{"formula": "Sn4SiGe5", "sg": "Cm", "xc": "r2SCAN meta-GGA", "average volume per atom [A^3/atom]": 27.1}
{"formula": "CuSnSrZn2", "sg": "No. 44", "case": "constrained to the SrAuZn2Sn lattice", "xc": "GGA-PBEsol", "EPC constant λ": 0.585, "electron mean free path λ (300 K) [nm]": 5.856}